{"compound": "methylated amorphous SiO2 (a model of SiOCH), with 2.8 Si-CH3 and 1.4 OH per nm², carrying the product of O-H* + Ru(EtCp)(dmpd) → O-Ru(EtCp)* + Hdmpd", "system": "reaction Ru(EtCp)* + H2 → RuH(EtCp)* + H* (with that H on an atom that held the fragment), 1.45 nm² supercell", "method": "r²SCAN+rVV10", "remark": "one patch of a glass that a learned potential made; the precursor's own reaction is doubtful; the slab may have a lower form", "QTAIM charge of the reacting O atom at the transition state [e]": -1.46, "QTAIM charge of the reacting Ru atom at the transition state [e]": 0.69}
{"compound": "amorphous Al2O3 surface bearing 7.2 OH groups per nm²", "system": "reaction O-[C4H12NSi]* + MoCl5 → O-MoCl4* + [C4H12NSi]Cl at a full inhibitor layer of bis(dimethylamino)dimethylsilane (bound by SiMe2(NMe2)2 + H* → SiC4H12N* + C2H7N; 1.8 per nm²), 1.11 nm² supercell", "method": "r²SCAN+rVV10", "remark": "an unconfirmed saddle; one patch of a glass that a learned potential made; other bonds change too; the slab has a lower form", "QTAIM charge of the reacting O atom at the transition state [e]": -1.04, "QTAIM charge of the reacting Si atom at the transition state [e]": 3.00, "QTAIM charge of the reacting Mo atom at the transition state [e]": 2.23, "QTAIM charge of the reacting Cl atom at the transition state [e]": -0.67}